First-principles data

Crystal; Space group; Case; Functional; Calculated VBM–CBM gap [eV]
hexagonal In3Ir2Ti3; P-62m, No. 189; (10-10) facet, 19.0 Å slab; BEEF-vdW; 0.0